Within DD-PBE0, Sr2AsPS6 [R3, #146] is found to have a computed minimum direct band gap of 3.544 eV.
Within HSE06, GeSi5 [Imm2] is found to have a computed minimum direct band gap of 1.690 eV.
Within rSCAN, potassium silver iridium chloride (K2AgIrCl6) [P-3m1, #164] is found to have a computed minimum direct band gap of 2.363 eV.
Within LDA, scandium yttrium gallium nitride (ScY2Ga2N5) [R3m, #160] is found to have a computed minimum direct band gap of 1.503 eV.
gallium aluminum phosphide (GaAl2P3) [Imm2, #44] was studied in DSH, where its computed minimum direct band gap equals 2.745 eV.
AlYO2S [P4mm, #99] was studied in LMBJ, where its computed minimum direct band gap equals 4.862 eV.
Within r2SCAN0, Al2B2P3Sb [R3m, #160] is found to have a computed minimum direct band gap of 2.421 eV.
Sr6SiGeO2 [Imm2, #44] (under 1 GPa pressure) was studied in HSE06, where its computed minimum direct band gap equals 0.580 eV.